DFT results

When TeAsI [No. 12] is calculated with evGW0@r2SCAN, the calculated smallest direct gap is 1.526 eV.